{"compound": "iron aluminum silicide (Fe₃Al₂Si)", "space_group": "P3̄m1, no. 164", "method": "r²SCAN+SOC", "magnetic moment per atom [μB per atom]": 0.01}